ZrNbAg<sub>12</sub>Sb<sub>2</sub> (space group No. 139) was studied in PET-OMat-S (machine-learned potential) (remark: without LO-TO splitting), where its maximum zone-center phonon frequency (no LO-TO splitting) equals 166 1/cm.
Within PBEsol, a two-dimensional (2D) nanosheet of TaSSe (uniaxially strained by +1% along a shortest lattice vector) (remark: without LO-TO splitting) is found to have a maximum zone-center phonon frequency (no LO-TO splitting) of 362 1/cm.
Zn<sub>4</sub>Sn<sub>2</sub>Te<sub>3</sub>Se<sub>3</sub> (space group No. 12) was studied in PET-OMat-S (machine-learned potential) (remark: without LO-TO splitting), where its maximum zone-center phonon frequency (no LO-TO splitting) equals 209 1/cm.
Within PET-OMat-S (machine-learned potential), Mg<sub>3</sub>ZnSeTe<sub>3</sub> (space group No. 156) (remark: without LO-TO splitting) is found to have a maximum zone-center phonon frequency (no LO-TO splitting) of 295 1/cm.
Within r2SCAN, Na<sub>3</sub>CrBr<sub>6</sub> (space group No. 163) (remark: without LO-TO splitting) is found to have a maximum zone-center phonon frequency (no LO-TO splitting) of 277 1/cm.
SrCaPd<sub>2</sub>In<sub>4</sub>Si<sub>2</sub> (space group No. 5) was studied in PET-OMAD-S (machine-learned potential) (remark: without LO-TO splitting), where its maximum zone-center phonon frequency (no LO-TO splitting) equals 328 1/cm.
Within SevenNet-l3i5+D3(BJ) (machine-learned potential), C<sub>8</sub>H<sub>20</sub>AsLiO<sub>4</sub> (space group No. 15) (at 6 gigapascals) (remark: without LO-TO splitting) is found to have a maximum zone-center phonon frequency (no LO-TO splitting) of 3200 1/cm.
In<sub>6</sub>AlAs<sub>7</sub> (space group No. 160) was studied in PET-OMAD-S (machine-learned potential) (remark: without LO-TO splitting), where its maximum zone-center phonon frequency (no LO-TO splitting) equals 346 1/cm.